optPBE-vdW predicts that the PuOBr(100) surface in P4/nmm (10.1 Å thick) has a magnetization M of 1.67 μB/atom.